Calculated properties

Q: What does r²SCAN give for CdPm30N30S (R-3)?
A: The E_form is -1.64 eV/atom.

Q: What does r²SCAN give for Ga11Cs27Te10 (P3)?
A: The E_form is -0.80 eV/atom.